## Ag/GaP(001) Schottky contact
r²SCAN with HSE06 band edges results
remark: this method failed a lab check: a barrier's change between two contacts on one III–V crystal; this method failed a lab check: a barrier's change between two nitrides or other such compounds on Si or Ge
n-type Schottky barrier height: 1.43 eV
p-type Schottky barrier height: 0.808 eV
experimental value: Ag on GaP: Schottky barrier for electrons = 1.2 eV (300 K, n-type, highest reported value)

## ZrS2/WSTe vdW heterojunction
r²SCAN+rVV10 with HSE06 band edges results
remark: unreliable, as it has next to no gap
barrier height for electrons going from the bottom layer to the top layer: -1.44 eV

## GaSb(110) covered by ZnTe(110)
r²SCAN+rVV10 results
work of separation: 1.07 J/m²
shortest distance across the interface: 2.60 angstrom
interface dipole potential: 0.0345 eV

## a-Al0.6Si0.4O1.7/GaN stack
r²SCAN with hybrid band edges results
remark: a learned potential made the glass
barrier height for holes going from the semiconductor to the insulator: 1.61 eV

## Nb4O5(100)/NaCl(110) interface
r²SCAN+rVV10 with HSE06 band edges results
remark: this method failed a lab check: a barrier's change between two metals on one substrate
n-type Schottky barrier height: 1.15 eV
p-type Schottky barrier height: 5.54 eV

## a-HfO2 covered by Y3Ta
r²SCAN with HSE06 band edges results
remark: a learned potential made the glass; doubtful
p-type Schottky barrier height: 4.46 eV

## YPO4(100) covered by Mo(110), lattice match 2
r²SCAN+rVV10 results
remark: this method failed a lab check: work of separation
work of separation: 1.07 J/m²

## Al0.8125Ga0.1875As0.3125P0.6875/ZnSe0.75S0.25 heterostructure on GaAs0.375P0.625(110)
HSE06+SOC results
barrier height for holes going from the first layer to the second layer: 0.373 eV
theoretical Eg(first layer): 2.09 eV
theoretical Eg(second layer): 2.52 eV

## Sb2Se3(100) covered by cubic CdSe(100)
r²SCAN+rVV10 results
work of separation: 0.266 J/m²
shortest distance across the interface: 2.87 angstrom
interface dipole potential: 0.481 eV

## Ru2Si/Ga2AsSb(110) Schottky contact
DFT (r2SCAN) results
interfacial energy per unit area (γ_int): 1.02 J/m²

## I4/mmm In(110) on P43212 ZnP2(001)
r²SCAN+rVV10 with HSE06 band edges results
remark: this method failed a lab check: a barrier's change between two metals on one substrate
n-type Schottky barrier height: 0.847 eV
p-type Schottky barrier height: 1.28 eV

## Ge(111) with a hexagonal BN(0001) overlayer
r²SCAN+rVV10 with HSE06 band edges results
barrier height for holes going from the film to the substrate: -2.71 eV
barrier height for electrons going from the substrate to the film: 2.13 eV